First-principles data

Compound & Symmetry & Case & Method & Result \\
\hline
Ag3Cu2NiSn2 & Pm & +3% biaxial strain in the (001) plane & PET-OMat-S (machine-learned potential) & volume per atom 17.2 Å³ per atom \\
chalcopyrite BeSiAs2 & I-42d & - & DFT (PBEsol) & lowest ω_opt(Γ) (< 0 if imaginary) 114.8 1/cm \\